First-principles data

compound  space group  functional  energy of mixing from SnGeTe2 and SnGeSe2 in the Cm structure [meV/atom]
SnGeTeSe  Cm  DFT-PBE  10.31